First-principles data

| compound | space group | system | theory | remark | result | experiment |
|---|---|---|---|---|---|---|
| monoclinic NbPb2K3S6 | C2/m, monoclinic | - | r²SCAN+rVV10 shifted to the HSE06 gap | - | refractive index at 589 nm 1.95 | - |
| CaZn3O4 | Cm | Cl on O's site, site 2a at 0.31 0 0.29, in the growth that favours it most | r²SCAN with HSE06 band edges | further charges may be stable | defect formation energy at the valence band maximum (q = 0) 0.30 eV | - |
| hexagonal Sn2In3PtBa3 | P-62m, hexagonal | - | r²SCAN | - | electric field gradient Vzz at Pt -11.5 ×10²¹ V/m²; ηQ(Pt) 0.00 | - |
| orthorhombic Zn3AuLa2 | Pmm2, orthorhombic | Au-197 Mossbauer data | r²SCAN | - | Au quadrupole splitting 4.86 mm/s; electric field gradient Vzz at Au 45.5 ×10²¹ V/m²; ηQ(Au) 0.22 | - |
| orthorhombic CrCuBaSe3 | Cmcm, orthorhombic | - | r²SCAN with spin–orbit coupling | - | orbital magnetic moment of chromium with spins along the b axis 0.000 μ_B; mL(Cr) with spins along the a direction -0.004 μ_B | - |
| SiO2(amorphous)/HfO2(largely crystalline) with a layer of NaO_x | - | - | r²SCAN | a learned potential made the glass | threshold voltage shift -1.595 V | - |
| Ba2Mn2Bi2O | P63/mmc | - | r²SCAN with spin–orbit coupling | - | m_orb(Mn) for M ∥ c 0.055 μ_B; m_orb(Mn) for M ∥ [120] 0.029 μ_B | - |
| tetragonal IrFe2Ta | P4/mmm, tetragonal | - | r²SCAN with spin–orbit coupling | - | anisotropy constant K -15.3 MJ/m³; MCA energy -2.6 meV per magnetic atom | - |
| orthorhombic Co2TaHf | Cmcm, orthorhombic | - | r²SCAN | - | spin-wave stiffness coefficient 542 meV Å²; micromagnetic exchange constant 10 pJ/m | - |
| hexagonal MnLa4OSe6 | P63mc, hexagonal | - | r²SCAN with spin–orbit coupling | - | anisotropy constant K 0.017 MJ/m³; MCA energy 0.031 meV per magnetic atom | - |
| triclinic C16H12F3NO4 | P-1, triclinic | - | r²SCAN+rVV10 shifted to the HSE06 gap | - | constringence 5.5 | - |
| orthorhombic InCuSeS | I212121, orthorhombic | positive charge carriers (holes) | HSE06 with spin–orbit coupling | - | maximum PF/τ at 300 K 14 ×10¹⁰ W/(m K² s); maximum PF/τ at 600 K 42 ×10¹⁰ W/(m K² s); maximum PF/τ at 900 K 68 ×10¹⁰ W/(m K² s) | - |
| monoclinic CdAg2GeTe3Se | Cm, monoclinic | Sb-on-Ge substitution (Sb_{Ge}) | HSE06 | - | charge-state transition level (+1/0) referenced to the VBM 0.49 eV; charge-state transition level (+1/0) under the CBM 0.14 eV | - |
| rhombohedral In2IrRhLa6 | R-3, rhombohedral | - | r²SCAN | - | electric field gradient Vzz at Ir 6.11 ×10²¹ V/m²; ηQ(Ir) 0.00; Ir quadrupolar coupling constant CQ (absolute value) 121 MHz; highest Ir NQR frequency 60.3 MHz | - |
| tetragonal Ga5Mn2Zr | I4/mmm, tetragonal | - | r²SCAN with spin–orbit coupling | - | m_orb(Zr) for M ∥ c -0.005 μ_B; m_orb(Mn) for M ∥ c 0.015 μ_B; mL(Zr) with spins along the a direction -0.005 μ_B; mL(Mn) with spins along the a direction 0.014 μ_B | - |
| non-crystalline O-Hf-Si (16.7 at.% Hf and 16.7 at.% Si, balance O) | - | Ni-on-Hf substitution (Ni_{Hf}) | HSE06 | this method missed its lab check; a learned potential made the glass | SD of vertical charge transition level from E_VBM across defect sites (q: -1 → -2) 0.50 eV; SD of vertical charge transition level from E_VBM across defect sites (q: -2 → -1) 0.29 eV; SD of vertical charge transition level from E_VBM across defect sites (q: -3 → -2) 0.29 eV | - |
| tetragonal Pt2IrCr | P4/mmm, tetragonal | - | r²SCAN with spin–orbit coupling | - | anisotropy constant K 12.1 MJ/m³; MCA energy 4.4 meV per magnetic atom; anisotropy field 58 T; magnetic hardness parameter κ 7.48; theoretical limit of the magnetic energy product (BH)_max 54 kJ/m³ | - |
| orthorhombic SnPt14Pd | Amm2, orthorhombic | - | r²SCAN | - | ηQ(Sn) 0.15 | - |
| Ba2MnIr3O12 | R-3m | - | r²SCAN | - | Fermi-level density of states g(EF) in the presence of SOC 0.22 per eV per atom | - |
| tetragonal Fe2B | I4/mcm | - | r²SCAN with spin–orbit coupling | - | anisotropy constant K 0.13 MJ/m³; MCA energy 0.011 meV per magnetic atom | magnetic anisotropy constant -0.43 MJ/m³ (tetragonal, 293 K) |
| orthorhombic In2PtLa | Cmcm, orthorhombic | - | r²SCAN | - | electric field gradient Vzz at Pt 13.5 ×10²¹ V/m²; ηQ(Pt) 0.58 | - |
| tetragonal AlZnIr2Co2Zr2 | P-4m2, tetragonal | - | r²SCAN | - | electric field gradient Vzz at Ir -2.14 ×10²¹ V/m²; ηQ(Ir) 0.81 | - |
| LaSbO4 | P21/c | electrons | r²SCAN with spin–orbit coupling | - | Seebeck coefficient S at T = 600 K and doping concentration 1e+21 cm⁻³ -34 μV K⁻¹ | - |
| Mn3NiIr12 | P4/mmm | - | r²SCAN with spin–orbit coupling | - | m_orb(Ni) for M ∥ c -0.020 μ_B; m_orb(Ni) for M ∥ [110] -0.017 μ_B | - |
| CuGa3As2Te2 | P-4m2 | O on As's site | HSE06 | - | charge-state transition level (+1/-1) referenced to the VBM 0.34 eV; charge-state transition level (+1/-1) under the CBM 0.59 eV | - |
| tetragonal Pt5La2B | I4mm, tetragonal | - | r²SCAN | - | electric field gradient Vzz at B 0.05 ×10²¹ V/m² | - |
| TiN (001) coating on Y-terminated YB2 (0001) | - | - | r²SCAN+rVV10 | this method failed its lab check | θc 66 degrees | - |
| double perovskite InBa2SbO6 | - | K-on-Ba substitution (K_{Ba}) | DD-RSH-CAM | further charges may be stable | charge-state transition level (+1/0) referenced to the VBM 1.19 eV; charge-state transition level (+1/0) under the CBM 2.68 eV | - |
| tetragonal Ga5MnSc | P4/mmm, tetragonal | - | r²SCAN with spin–orbit coupling | - | m_orb(Mn) for M ∥ c 0.011 μ_B; mL(Mn) with spins along the a direction 0.012 μ_B | - |
| amorphous SrTiO3 | - | interstitial Al, mean over sites | HSE06 | this method failed its lab check; a learned potential made the glass; the carrier often lies away from the defect | charge-state transition level (+3/+2) referenced to the VBM 3.52 eV; charge-state transition level (+3/+2) under the CBM 1.28 eV; charge-state transition level (+2/+1) referenced to the VBM 3.73 eV; charge-state transition level (+2/+1) under the CBM 1.08 eV; charge-state transition level (+3/+1) referenced to the VBM 3.62 eV; charge-state transition level (+3/+1) under the CBM 1.18 eV | - |
| Rb2AuBrF8 | Immm | - | r²SCAN | - | electric field gradient Vzz at Au -18.6 ×10²¹ V/m²; ηQ(Au) 0.27 | - |
| orthorhombic Zn3IrCa | Cmcm, orthorhombic | - | r²SCAN | - | electric field gradient Vzz at Ir -37.0 ×10²¹ V/m²; ηQ(Ir) 0.43 | - |